Ni1 Rh2 in Pmmn was studied in r2SCAN, where its calculated energy gap equals 0.00 eV.

Within GAM, a (010)-oriented surface of Au3 Bi1 In2 in Cmcm (3.8 Å film) is found to have a calculated energy gap of 0.00 eV.

Within HSE06, Ag1 Bi2 Cu1 In12 in I4/mmm is found to have a calculated energy gap of 0.00 eV.

Within HSE03+SOC, a (100)-oriented surface of Br5 Na3 Tl2 in C2/m (6.3 Å film) is found to have a calculated energy gap of 3.61 eV.

Within HSE06, a (11-20)-oriented surface of B1 Pt1 in P-3m1 (7.7 Å film) is found to have a calculated energy gap of 0.00 eV.

Within PBEsol, a (100)-oriented surface of Pt1 Ti5 Zn2 in I4/mmm (9.5 Å film) is found to have a calculated energy gap of 0.00 eV.

Within HSE06, P1 S1 Y1 in P4/nmm is found to have a calculated energy gap of 0.00 eV.

Within LDA, Sc8Rh4Co2NiPd in P2/m is found to have a calculated energy gap of 0.00 eV.

Within HSE12, the (110) surface of Mg2Zn3Al2 in C2/m (11.1 Å film) is found to have a calculated energy gap of 0.00 eV.

Within HSE06, Ni1 O1 Zr3 in Cmcm is found to have a calculated energy gap of 0.00 eV.

BaSr2Lu4O9 in R32 was studied in HSE06, where its calculated energy gap equals 4.79 eV.

The (010) surface of Rh2CuAl8 in C2/m (13.6 Å film) was studied in LDA, where its calculated energy gap equals 0.00 eV.

SnGeSi in Imma was studied in HSE06 (remark: doubtful), where its calculated energy gap equals 0.23 eV.

Al1 Te1 in C2/m was studied in r²SCAN+D3(BJ), where its calculated energy gap equals 1.78 eV.

A free-standing 2D crystal of At1 F1 Pb1 in P4/nmm (1 layer) was studied in MGGAC, where its calculated energy gap equals 2.45 eV.

Within HSE06, a (110)-oriented surface of Ni4 Zn1 in I4/m (11.7 Å film) is found to have a calculated energy gap of 0.00 eV.